Computed values

Formula  Symmetry  Case  Theory  Solution energy of Yb relative to its pure element [eV]  Ytterbium solution energy E_sol at saturation [eV]  Relaxation volume of the Yb solute [Å³]
hexagonal AlHf4N3  No. 194  Yb in dilute solid solution  DFT (r2SCAN)  -1.06  -0.44  2.5
tetragonal Ta4NbC4  No. 87  Yb in dilute solid solution  DFT (r2SCAN)  0.13  0.39  6.4